Formula & Space group & Theory & Bulk modulus K [GPa] \\
\hline
Sr2Au2AsPO8 & Amm2 & MACE-MPA-0 (machine-learned potential) & 87 \\
Al$_{4}$NPAs$_{2}$ & I$\bar{4}$ & DFT (PBEsol) & 97 \\
BaSrF2 & R-3m & PET-MAD-S 1.6 (machine-learned potential) & 36 \\
Be3ZnSe3Te & Pm & DFT (PBEsol) & 69 \\